DFT results

monoclinic TeSe2 in No. 5 | optB86b-vdW | ρ 5.77 g/cm3 | decomposition energy (negative if stable) -9 meV atom⁻¹